crystal & space group & system & functional & interatomic distance of the most elongated Be-Te neighbor pair at 37.2% applied shear strain [Å] & interatomic distance of the most elongated Be-Te neighbor pair at 38.5% applied shear strain [Å] & interatomic distance of the most elongated Be-Te neighbor pair at 40.2% applied shear strain [Å] \\
\hline
BeTe & F-43m & in shear on (111) along [1-10], other stresses relaxed & r²SCAN & 2.640 & 2.669 & 2.737 \\